Computed values

| Compound | System | Theory | Remark | Result |
|---|---|---|---|---|
| Ir(111), with a quarter layer of O in fcc hollows (2×2) | band of the C-H stretch of CH2 bonded to two C (the highest in wavenumber of 3 such; 2 modes per cell) at the reacting site after the step Ru(EtCp)2 → C14H17Ru* + H* (Ru(EtCp)2 dissociates at a C-H bond of an ethyl's CH3), 1.0 nm² cell | r2SCAN+rVV10 | the product may have lower forms | mean bond distance of the stretching bonds 1.099 Å; Cartesian force constant of the bonded pair projected onto the bond axis 28.5 eV/Å² |
| α-cristobalite SiO2(101) slab bearing 4.9 single silanols (≡Si-OH) per square nanometer of surface | band of the Zr-O stretch of OH bonded to Zr (the lower in wavenumber of 2 such; 2 modes per cell) at the reacting site before the step Zr-O-H* + Hf(NMe2)4 → Zr-O-Hf(NMe2)3* + HNMe2 (earlier: ZrCl4 binds at O-H and loses Cl as HCl, then H2O replaces the grafted group's Cl with OH, releasing HCl (three times)), in-plane cell area of 1.6 nm² | r2SCAN+rVV10 | - | mean bond distance of the stretching bonds 2.025 Å; Cartesian force constant of the bonded pair projected onto the bond axis 13.9 eV/Å² |
| amorphous InGaZnO4 with 6.9 OH per nm² | band of the Ga-F stretch of F bonded to Ga and W (mixed with the W-O stretch of OH bonded to Ga and W; one mode per cell) at the reacting site before the step O-WF5* + H2O → O-WF4(OH)* + HF (earlier: WF6 binds at O-H and loses F as HF), 1.2 nm² cell | PBEsol | one small patch, and a learned potential made the glass | mean bond distance of the stretching bonds 1.967 Å |
| α-Al2O3(0001) surface without adsorbates | band of the antisymmetric Si-C stretch of CH3 bonded to Si (mixed with the rock of CH3 bonded to Si; 2 modes per cell) at the reacting site after the step SiMe3(NMe2) → SiMe3* + NMe2*, in-plane cell area of 1.4 nm² | PBEsol | other bonds also changed, which the equation doesn't show; the product may have lower forms | mean bond distance of the stretching bonds 1.865 Å |
| hydroxylated monoclinic HfO2(-111) slab carrying 2.3 bridging and 2.3 terminal OH groups per square nanometer | band of the Hf-O stretch of OH bonded to Hf and Zn (one mode per cell) at the reacting site after the step O-H* + ZnEt2 → O-ZnEt* + C2H6, in-plane cell area of 1.3 nm² | PBEsol | the product may have lower forms | mean bond distance of the stretching bonds 2.084 Å |
| H-terminated Si(110) (apart from the reaction site) | band of the Ge-H stretch of GeH3 bonded to Si (4 modes per cell) at the reacting site after the step Ge2H6(g) → GeH3* + GeH3* (at two top atoms that face each other across a trough (bare Si and bare Si)), in-plane cell area of 1.3 nm² | r2SCAN+rVV10 | the product may have lower forms | mean bond distance of the stretching bonds 1.529 Å; Cartesian force constant of the bonded pair projected onto the bond axis 15.7 eV/Å² |
| bare molybdenum (110) substrate | band of the C-O stretch of O bonded to C and Mo (one mode per cell) at the reacting site after the step W(CO)6 → W(CO)5* + CO*, in-plane cell area of 1.1 nm² | PBEsol | the product may have lower forms | mean bond distance of the stretching bonds 1.297 Å |
| β-Si3N4(0001) functionalized with NH2 at 6.0/nm² and NH at 6.0/nm² | band of the N-H stretch of weakly hydrogen-bonded NH2 bonded to Hf and Si (the lower in wavenumber of 2 such; one mode per cell) at the reacting site after the step N-H* + HfBr4 → N-HfBr3* + HBr, in-plane cell area of 1.5 nm² | rev-vdW-DF2 | the product may have lower forms | mean bond distance of the stretching bonds 1.036 Å |